Simulation summary

compound	space group	case	functional	strain-induced change in total energy [meV/atom]	uniaxial stress (+ tensile, − compressive) [GPa]
beta-PtO2	Pnnm	-4.5% uniaxial strain along [001]	WC	23.76	-15.32